First-principles data

| Compound | Space group | Method | Result | experiment |
|---|---|---|---|---|
| TlCuSe2 | I-42d | r²SCAN | density 6.88 g/cm³; decomposition energy ΔEd (compound minus competing phases) -1 meV per atom; atomisation energy per atom 3.06 eV atom⁻¹; electronic density of states at the Fermi level N(EF) 0.03 per eV per atom | density 7.11 g/cm³ (chalcopyrite, L.T.) |
| ScPd₃H₂ | I4/mmm | phonons alone in r2SCAN, at 300 K | mean free path of conduction electrons at 300 K with the r2SCAN meta-GGA 16.0 nm | - |